Computed values

* TaCoB2 [Pnma]: the RPA on a reaction (on r²SCAN's orbitals, with some energies from r²SCAN) (remark: from its rivals) energy given off on taking up N2 by the RPA 3.67 eV per molecule
* NiAs-type MnSb [P63/mmc]: the RPA on a reaction (on r²SCAN's orbitals) energy given off on taking up N2 by the RPA 0.92 eV per molecule